Pd6CoNi2Sn3 [C2/m] by DFT (PBEsol) → magnetic moment 0.11 μB per atom
ZnNiO2 [R3m], spins 90° spiral by rev-vdW-DF2+U → magnetic moment 0.00 μB per atom
MgMnSe2 [P-4m2] by DFT (PBEsol) → magnetic moment 1.25 μB per atom
MnGe2SeTe2 [I4/mmm] by HSE06 hybrid DFT (remark: not the ground state) → magnetic moment 0.83 μB per atom